Calculated properties

1. monoclinic O2Zr [P2_1/c], Cr(Zr), charge -1, spin 3/2, about C1 symmetry, nucleus: Zr with 7 O at 2.05 to 2.31 Å, 3.3 Å from the atom with the most spin: r2SCAN on HSE06 geometries (remark: hardly checked against measurements for such a metal; the isotropic part lacks core polarization; in a test radical the isotropic part was over 25% off the all-electron value) ⁹¹Zr anisotropic hyperfine coupling constant b (A∥ = a + 2b) -0.32 MHz
2. Ge(100)-(2×1):H,OH with one of each on every dimer and all OH along the same edge of the row, surface Ge atom (bonded to H and 2 Ge, and to F of the adsorbate; 1.5 Å below the adsorbate-free surface's top heavy atom) beside reacted XeF2 (split into Xe (with no bond to the surface) and 2 × F (on Ge)), coverage 0.78 × 10¹⁴ cm⁻²: PBEsol ΔSCF on r2SCAN+rVV10 geometries (remark: its lab check passed, but had no case like this; a 3p hole stands in for the 3d one; other products may be lower) BE(Ge 3d5/2) relative to E_vac of the surface prior to adsorption (single-line experimental calibration) 34.67 eV, binding energy offset of the germanium 3d5/2 photoemission peak from the substrate's own peak 0.80 eV
3. the reaction Ni(CH2CHCH2)2* → Ni(CH2CHCH2)(CH2CCH2)* + H* on Ni-terminated δ-Ni2Si(100) (axes b < a < c): rev-vdW-DF2 (remark: this method puts whole depositions too far uphill) reaction energy with each species adsorbed separately 0.39 eV
4. gas-phase dissociative ionization e⁻ + AlCl3(PMe3) → AlCl2(PMe3) + Cl⁺ + 2 e⁻: CCSD(T)//ωB97X-D3(BJ) (remark: not checked against measurements) thermochemical threshold at 0 K 18.20 eV